Computed values

Within DD-PBE0 on HSE06 geometries, the Cl(O)–H(i) pair in monoclinic ZrO2 (P21/c, No. 14) (charge -1, spin 1/2, on the O site with 3 Zr at a mean 2.09 Å, about C1 symmetry, nucleus: H with 2 Zr at 1.94 to 2.11 Å and 1 O at 2.20 Å, part of the defect, 3.52 Å from the atom with the most spin) is found to have an isotropic ¹H hyperfine coupling a of -0.10 MHz, an axial ¹H hyperfine coupling b (A∥ = a + 2b) of 1.31 MHz and a net spin on the atom (in its Voronoi cell) of 0.009 electrons.
Within HSE06, the Al(Ti)–H(i) pair in tetragonal TiSrO3 (charge +1, spin 1/2, about C1 symmetry, nucleus: H with 1 O at 0.97 Å and 2 Sr at 2.44 to 2.46 Å, part of the defect, 2.55 Å from the atom with the most spin) (remark: some of the distortion may be the host's own) is found to have an isotropic ¹H hyperfine coupling a of 0.82 MHz, an axial ¹H hyperfine coupling b (A∥ = a + 2b) of 4.58 MHz and a net spin on the atom (in its Voronoi cell) of -0.005 electrons.